Calculated properties

Crystal; Space group; Method; Result
CaNb3Se6; P6_3/mcm; r2SCAN meta-GGA; "principal component of the electric field gradient at the calcium site -2.33 ×10²¹ V/m²; quadrupole asymmetry parameter for calcium 0.00; magnitude of the Ca quadrupole coupling constant 2.30 MHz; highest pure quadrupole resonance frequency of calcium 0.493 MHz; principal component of the electric field gradient at the selenium site -4.83 ×10²¹ V/m²; quadrupole asymmetry parameter for selenium 0.27"
Zn2TiF8; C2/m; r2SCAN + SOC; r²SCAN bandgap including SOC 3.96 eV
PaUTi2O8; P1; r2SCAN+U; absolute value of the spin moment μS at the U site (SOC included) 1.54 μB
SrPtSi3; I4mm; r2SCAN meta-GGA; "width of the hyperbolic region 0.00 eV; mean imaginary dielectric constant ε₂ due to interband transitions at wavelengths of 800 to 2500 nm 37"
Mn3OF5; P-1; r2SCAN+U; "ħω_p 1.01 eV; RMS Fermi velocity 1.77 ×10⁵ m/s; resistivity–mean free path product (ρλ) 89.7 ×10⁻¹⁶ Ω m²; minimum plasma frequency 0.66 eV; maximum plasma frequency 1.32 eV; ρ × λ (best axis) 56.4 ×10⁻¹⁶ Ω m²"
Ca2Ni3RhP4; P-4m2; r2SCAN meta-GGA; "principal component of the electric field gradient at the calcium site -0.25 ×10²¹ V/m²; quadrupole asymmetry parameter for calcium 0.43; magnitude of the Ca quadrupole coupling constant 0.245 MHz; highest pure quadrupole resonance frequency of calcium 0.052 MHz; principal component of the electric field gradient at the rhodium site -3.74 ×10²¹ V/m²; quadrupole asymmetry parameter for rhodium 0.00"
Cs3CaGe2Br9; P-3m1; r2SCAN+rVV10; me* 0.46 m₀
ScHfIr; Pnma; r2SCAN meta-GGA; "shortest Hf–Ir distance 2.62 Å; shortest Sc–Ir distance 2.66 Å"
FrAg3S2; P-3m1; r2SCAN+rVV10; valence-band separation Ev1 − Ev2 0.00 eV
Ag5Zn2Al4; C2/m; r2SCAN meta-GGA; "elastic constant C11 178 GPa; elastic constant C12 77.0 GPa; elastic constant C13 64.4 GPa; elastic constant C22 109 GPa; elastic constant C23 66.3 GPa; elastic constant C33 173 GPa"
Y4RhAl; F-43m; r2SCAN meta-GGA; density of electronic states at εF 0.61 per eV per atom
BaSrCa2Te4; P2/m; r2SCAN+rVV10; volume 36 Å³ per atom
Tl2CuCoO4; Fddd; r2SCAN+U+rVV10; theoretical bandgap energy 0.7 eV
K3LiPu2O6; C2/m; r2SCAN meta-GGA; valence-band separation Ev1 − Ev2 within the VBM spin channel 0.00 eV
RuIr5; Cmmm; r2SCAN meta-GGA; "elastic constant C44 286 GPa; elastic constant C55 291 GPa; elastic constant C66 285 GPa"
KLiNpTe3; P2_1/m; r2SCAN+rVV10; "average QTAIM atomic volume of K 22.8 Å³; average QTAIM atomic volume of Li 3.9 Å³; average QTAIM atomic volume of Np 22.4 Å³; average QTAIM atomic volume of Te 50.5 Å³"